formula	space group	system	method	remark	heat of formation [eV atom⁻¹]
K5AuP2	R-3m	-	PBEsol	-	-0.4
Ag₂ZnSiTe₄	I4̄	-	HSE06	-	-0.3
CuO₂F₂	C2/m	-	SevenNet-0+D3(BJ) (machine-learned potential)	-	-0.8
GeSb2Te4	Pbam	sheet, 1 layer	r²SCAN	doubtful: it includes the strain energy of another functional's geometry	0.0
Lu₈O₈H₃F₅	R3m	-	PBEsol	-	-3.2
FeCo₄Ga₅	P4/mmm	-	r²SCAN	doubtful: it includes the strain energy of another functional's geometry	-0.1
Sn₂S₂TeSe	Pmc2₁	-	r²SCAN	doubtful: it includes the strain energy of another functional's geometry	-0.3
Hf₂Al	I4/mcm	-	HSE06	doubtful: it includes the strain energy of another functional's geometry	-0.3
LuZnSn₂	P4/nmm	-	SevenNet-0 (machine-learned potential)	-	-0.4
PbCd2HgSe4	I-42m	-	MACE-MPA-0 (machine-learned potential)	-	-0.4
La₅In₃	I4/mcm	-	r²SCAN+SOC	doubtful: it includes the strain energy of another functional's geometry	-0.6
Ra₄TeSH₄	Cmmm	-	vdW-DF2	-	-1.1
YAu₂Ga₂	P4/nmm	-	r²SCAN	-	-0.7
CrCo₃Te₄Br₄	P1	-	r²SCAN+rVV10	doubtful: it includes the strain energy of another functional's geometry	-0.5
Sc2Ir	Fd-3m	-	AM05	doubtful: it includes the strain energy of another functional's geometry	-0.7
CaLa₂Au₆	P6/mmm	-	HSE06	-	-0.8
Co₆ZnCd₂Si₃	Cmmm	-	r²SCAN	-	-0.1
Ba₃RhC₃N₃	P6₃/m	-	r²SCAN+SOC	doubtful: it includes the strain energy of another functional's geometry	-0.8
CaZrP₂	R3m	-	r²SCAN	-	-1.4
AgCu9	Cmmm	-	HSE06	doubtful: it includes the strain energy of another functional's geometry	0.0
Ta2RuNiSn2	I-42d	-	BEEF-vdW	doubtful: it includes the strain energy of another functional's geometry	-0.1
Ca2GaAl2	C2/m	-	r²SCAN	-	-0.4
BaIrO₃	P6₃mc	-	vdW-DF-cx	doubtful: it includes the strain energy of another functional's geometry	-1.9
ScTaGa	P4/nmm	-	HSE06	doubtful: it includes the strain energy of another functional's geometry	-0.5